Calculated properties

Ti2AsPSe8 [C2/m], -3.6% biaxial strain in the (001) plane, other dimensions held by HSE06+D3(BJ) => calculated E_g 0.0 eV
TlAt [Fm-3m] by PBEsol+SOC => bulk elastic modulus 18 GPa
Be2Cd3SSe4 [I-4m2, no. 119], +3% biaxial strain in the (001) plane by PBEsol+D3(BJ) => calculated direct band gap 0.961 eV
SnSeTe, isolated sheet by HSE06 => ionization energy 5.7 eV
Tl2ZnF4 [I4/mmm, no. 139] by BLYP => volume 19 Å3/atom
Pb7SiC4 [P3m1, no. 156], at 4 GPa by HSE06 => N(E) within ~0.4 eV of E_F 0.256 states/eV per atom
Mg2Mn2S3Se [Cm, no. 8], +2% uniaxial strain along [001] by M06-2X => maximum spin magnetic moment on a single atom 4.553 μB
BiCl5 [P6_3/mmc, no. 194] by MACE-MPA-0+D3(BJ) (machine-learned potential) => E_form -0.7 eV atom⁻¹
anatase titanium dioxide by LDA (remark: doubtful: it includes the strain energy of another functional's geometry) => structural energy difference relative to the Pbcn form -2.07 meV atom⁻¹
LaY2Co2B2C3 [I4/mmm, no. 139] by PBEsol+DMFT => highest long-lived on-site d-electron moment in the paramagnetic (PM) phase 0.243 μB, maximum instantaneous local moment of a d shell 1.331 μB, quasiparticle mass renormalization 1.286
Ga2AlAs2Sb [P3m1, no. 156] by GAM => bulk elastic modulus 48 GPa
Zn7S5SeTe [R3m] by MACE-MPA-0 (machine-learned potential) => lowest q = 0 optical phonon frequency ν_opt (minus sign if imaginary) -63.84 cm^-1
sulfur (S) [P2_1/c, no. 14] by r2SCAN+D3(BJ) => longest S bond length in the first coordination shell 2.199 angstrom
Nb4Ru5Ag [C2/m, no. 12] by HISS => N(E) within ~0.2 eV of E_F 0.349 states/eV per atom
Mg2SeS [P-4m2, no. 115], -2% uniaxial strain along [100] by GLLB-SC => conduction-band effective mass 0.29 m_e
TiNi6P [P4/mmm, no. 123] by PBEsol => N(E) within ~0.2 eV of E_F 0.535 states/eV per atom
C2H6IP [Pbca, no. 61] by PET-OMAD-S+D3(BJ) (machine-learned potential) => E_form -0.2 eV atom⁻¹
Cd3PbS2Te2 [R3m], on the lattice of Cd3HgS2Te2 by r²SCAN => mean NN distance 2.648 angstrom, mean bond length between the Pb site and its 4 nearest neighbours 2.981 angstrom
LuGa2Al4P7 [Imm2, no. 44], at 2 GPa by PBEsol => volume 21 Å3/atom
WTi2S2Se4 [P3m1, no. 156], -1% biaxial strain in the (0001) plane by r2SCAN+D3(BJ) => ΔE vs. the undeformed cell 3.033 meV atom⁻¹, mean in-plane stress σ_∥ (positive = tensile) -2.178 GPa
Hf15Ru [Pm-3m, no. 221] by PBEsol => volume 21 Å3/atom
NaYZn2Ga2 [P-3m1, no. 164] by optB88-vdW => N(E) within ~0.2 eV of E_F 0.287 states/eV per atom
magnesium antimonate (MgSb2O6) [P-31m, no. 162] by r²SCAN => conduction-band effective mass 0.33 m_e
BaSrIrMg [R3m] by HSE06 => calculated E_g 0.0 eV
La2C2As4ClF [Pm, no. 6] by HSE06 => calculated direct band gap 1.459 eV
Ti4Co2AgIn4 [P2/m, no. 10] by r²SCAN => E_form -0.3 eV atom⁻¹
CoAg6Al [P4/mmm, no. 123], +2.25% biaxial strain in the (001) plane by MACE-MPA-0 (machine-learned potential) => ΔE vs. the undeformed cell 4.029 meV atom⁻¹, mean in-plane stress σ_∥ (positive = tensile) 1.562 GPa
SrMgAl4 [P6/mmm], on the lattice of SrMgGa4 by rSCAN => N(E) within ~0.2 eV of E_F 0.362 states/eV per atom
Cs2CaZn2S4 [C2/m, no. 12] by PBEsol => volume 26 Å3/atom
Fe6PtPdNi2 [P4mm, no. 99], -4.5% biaxial strain in the (001) plane by WC => net magnetization 1.8 μB per atom
SrCoPdO6 [P-31m], +2% uniaxial strain along [0001], other dimensions held by r²SCAN (remark: doubtful: a missing or small moment may come from starting with too little spin, or none) => N(E) within ~0.4 eV of E_F 0.625 states/eV per atom, spin polarization P close to the Fermi level -30.09 %
GeBi4Se7 [P-3m1, no. 164] by HSE12s => calculated E_g 0.8 eV